Computed values

PBEsol predicts that the (11-20) TaSiC2 surface (P3m1, No. 156) (film 4.8 angstroms in thickness) has a mean NN distance of 1.886 angstrom, a separation of the film's two opposite outermost atomic planes of 3.343 angstrom and a closest atom–atom distance of 1.806 angstrom.